With DFT (r2SCAN), we obtain for TlAg2Sr [Cmcm] a volume per atom of 25.5 Å^3/atom.
With DFT (r2SCAN), we obtain for Ca2CO3I2 [P321] a volume per atom of 25.0 Å^3/atom.
With r2SCAN+rVV10, we obtain for PtBiSe [P213] a volume per atom of 22.6 Å^3/atom.
Calculations on ScBC [P63/mmc] with r2SCAN+rVV10 yield a volume per atom of 8.9 Å^3/atom.
With r2SCAN+rVV10, we obtain for BiCsP2Se6 [P21] a volume per atom of 29.4 Å^3/atom.
With r2SCAN+rVV10, we obtain for titanium oxydifluoride [Cc] a volume per atom of 12.7 Å^3/atom.
With DFT (r2SCAN), we obtain for KTeO2F [Cc] a volume per atom of 18.7 Å^3/atom.
Calculations on CsRbB2H8 [R-3m] with DFT (r2SCAN) yield a volume per atom of 15.1 Å^3/atom.